First-principles data

RePt3 in #139 by HISS → K0 346 GPa
BaCuZn2 in #166 by PBEsol → K0 48 GPa
CaZnIn in #139 by PET-OMat-S (machine-learned potential) → K0 35 GPa
ZrGa2Al in #123 by HSE06 → K0 103 GPa
Ti6Al2O in #225 by r2SCAN → K0 142 GPa
CaMoSe4 in #88 by PBEsol (remark: doubtful: differences from other cells or methods may come from unequal k-meshes, smearings or other settings) → K0 37 GPa
Zn3Se2Te in #25 by PBEsol → K0 59 GPa
Ti3MoAl4 in #12 by PBEsol → K0 137 GPa
TaPtIn in #216 by PET-OMat-S (machine-learned potential) → K0 156 GPa
InGaAl2Sb4 in P-4m2 by PET-OMAD-S (machine-learned potential) → K0 47 GPa
Rb2PN5 in #69 by PBEsol → K0 19 GPa
Ba2CN2Cl2 in #12 by PBEsol → K0 40 GPa
In5AlN4As2 in #156 by PET-OMat-S (machine-learned potential) → K0 83 GPa
K3CdH5 in #140 by MACE-MPA-0 (machine-learned potential) → K0 23 GPa
YInSe2 in #166 by SOGGA → K0 43 GPa
Zn2CdAl2 in #139 by PET-MAD-S 1.6 (machine-learned potential) → K0 69 GPa
SrCuGa2Sn in #44 by PBEsol → K0 61 GPa
KHfO3 in C2/m by PBEsol → K0 110 GPa
Cu3In2ScO6 in C2/m by PET-OMat-S (machine-learned potential) → K0 123 GPa
Sn2Pb5Si in R3m by r2SCAN → K0 35 GPa
Nb3Ta4Mo in P4/mmm by PBEsol → K0 206 GPa
CaCuGa2Ge in I4mm by PBEsol → K0 73 GPa
Hf3MoIr2 in Cmmm by PBEsol → K0 212 GPa
Cs2PbH4 in #139 by PBEsol → K0 17 GPa
Rb3AuC4N4 in #161 by PET-OMat-S (machine-learned potential) → K0 17 GPa
Rb2TlI3 in #71 by PET-OMat-S (machine-learned potential) → K0 11 GPa
MgHg4Se2Te3 in #160 by MACE-MPA-0 (machine-learned potential) → K0 36 GPa
Ba2IrZnN in #123 by HISS → K0 64 GPa
PdPtTe2 in #47 by PBEsol → K0 81 GPa
CdScInO4 in #74 by MACE-MPA-0+D3(BJ) (machine-learned potential) → K0 137 GPa
Cs4Au2PSb in #38 by PET-MAD-S 1.6 (machine-learned potential) → K0 17 GPa
ordered ZnS0.2Se0.8 in #82 by PET-OMat-S (machine-learned potential) → K0 58 GPa